DFT results

Within r2SCAN+rVV10, monoclinic AgSnSi₂Te₆ (C2/c) is found to have a minimum silicon–tellurium bond distance d_min of 2.51 Å, a minimum silver–tellurium bond distance d_min of 2.74 Å and a minimum tin–tellurium bond distance d_min of 3.06 Å.

hexagonal SrZrAs₂ (P6₃/mmc) was studied in r2SCAN+rVV10, where its minimum zirconium–arsenic bond distance d_min equals 2.76 Å and its minimum strontium–arsenic bond distance d_min equals 3.08 Å.

Within r2SCAN, CsLiHgF4 (P21/m) is found to have a minimum lithium–fluorine bond distance d_min of 1.80 Å, a minimum mercury–fluorine bond distance d_min of 2.22 Å and a minimum cesium–fluorine bond distance d_min of 2.79 Å.

monoclinic SrPb₂O₂Te (P2₁/m) was studied in r2SCAN+rVV10, where its minimum lead–oxygen bond distance d_min equals 2.19 Å, its minimum strontium–oxygen bond distance d_min equals 2.48 Å and its minimum lead–tellurium bond distance d_min equals 3.06 Å.

Within r2SCAN, hexagonal InGa₃ (P6₃/mmc) is found to have a shortest Ga–Ga distance of 2.93 Å and a minimum indium–gallium bond distance d_min of 3.08 Å.

tetragonal NbVFe₂ (P4/mmm) was studied in r2SCAN, where its minimum vanadium–iron bond distance d_min equals 2.52 Å and its minimum niobium–iron bond distance d_min equals 2.70 Å.

RbMnHP3O10 (C2/c) was studied in r2SCAN+U, where its minimum hydrogen–oxygen bond distance d_min equals 1.19 Å, its minimum phosphorus–oxygen bond distance d_min equals 1.49 Å, its minimum manganese–oxygen bond distance d_min equals 1.92 Å and its minimum rubidium–oxygen bond distance d_min equals 2.94 Å.

Within r2SCAN, hexagonal CaScMg₆ (P6̄m2) is found to have a shortest Mg–Mg distance of 3.17 Å, a minimum scandium–magnesium bond distance d_min of 3.22 Å and a minimum calcium–magnesium bond distance d_min of 3.27 Å.

orthorhombic Rh₃Ge₂ (Cmcm) was studied in r2SCAN, where its minimum rhodium–germanium bond distance d_min equals 2.46 Å.

Within r2SCAN+U+rVV10, triclinic TlCuCoCl₅ (P1) is found to have a minimum cobalt–chlorine bond distance d_min of 2.25 Å, a minimum copper–chlorine bond distance d_min of 2.27 Å and a minimum thallium–chlorine bond distance d_min of 3.12 Å.

YIr2Si (I41/amd) was studied in r2SCAN, where its minimum iridium–silicon bond distance d_min equals 2.32 Å and its minimum yttrium–iridium bond distance d_min equals 3.04 Å.

Y8GeAs4S3 (R-3m) was studied in r2SCAN, where its minimum yttrium–germanium bond distance d_min equals 2.85 Å, its minimum yttrium–arsenic bond distance d_min equals 2.86 Å and its minimum yttrium–sulfur bond distance d_min equals 2.87 Å.

Within r2SCAN, orthorhombic YScCu₄ (Immm) is found to have a shortest Cu–Cu distance of 2.41 Å, a minimum scandium–copper bond distance d_min of 2.86 Å and a minimum yttrium–copper bond distance d_min of 2.91 Å.

Within r2SCAN, orthorhombic V₂FeRh₃ (Cmmm) is found to have a minimum vanadium–rhodium bond distance d_min of 2.60 Å and a minimum iron–rhodium bond distance d_min of 2.63 Å.

Within r2SCAN, cubic Ca₆TiO₈ (Fm3̄m) is found to have a minimum titanium–oxygen bond distance d_min of 2.01 Å and a minimum calcium–oxygen bond distance d_min of 2.35 Å.

RbTl(CO3)2 (C2/c) was studied in r2SCAN, where its minimum carbon–oxygen bond distance d_min equals 1.28 Å, its minimum thallium–oxygen bond distance d_min equals 2.22 Å and its minimum rubidium–oxygen bond distance d_min equals 2.85 Å.

SmIr2B2 (Fddd) was studied in r2SCAN, where its minimum iridium–boron bond distance d_min equals 2.07 Å and its minimum samarium–boron bond distance d_min equals 2.99 Å.

LiCr2TiO6 (P1) was studied in r2SCAN+U, where its minimum chromium–oxygen bond distance d_min equals 1.82 Å, its minimum titanium–oxygen bond distance d_min equals 1.85 Å and its minimum lithium–oxygen bond distance d_min equals 1.99 Å.

CoRu5Al6 (Immm) was studied in r2SCAN, where its minimum ruthenium–aluminum bond distance d_min equals 2.53 Å and its minimum cobalt–aluminum bond distance d_min equals 2.56 Å.

hexagonal La₂Ni₂SbP (P6̄m2) was studied in r2SCAN, where its minimum nickel–phosphorus bond distance d_min equals 2.43 Å, its minimum nickel–antimony bond distance d_min equals 2.43 Å and its minimum lanthanum–nickel bond distance d_min equals 3.12 Å.

Within r2SCAN, YbCoGa5 (P4/mmm) is found to have a minimum cobalt–gallium bond distance d_min of 2.44 Å, a shortest Ga–Ga distance of 2.57 Å and a minimum ytterbium–gallium bond distance d_min of 2.93 Å.

orthorhombic Ta₇Mo₅ (Cmmm) was studied in r2SCAN, where its minimum tantalum–molybdenum bond distance d_min equals 2.76 Å, its shortest Mo–Mo distance equals 2.77 Å and its shortest Ta–Ta distance equals 2.84 Å.

Within r2SCAN, tetragonal ZrSiAs (P4/nmm) is found to have a shortest Si–Si distance of 2.56 Å and a minimum zirconium–arsenic bond distance d_min of 2.74 Å.

orthorhombic Tl₂YNpO₈ (Cmmm) was studied in r2SCAN, where its minimum neptunium–oxygen bond distance d_min equals 1.97 Å, its minimum thallium–oxygen bond distance d_min equals 2.18 Å and its minimum yttrium–oxygen bond distance d_min equals 2.18 Å.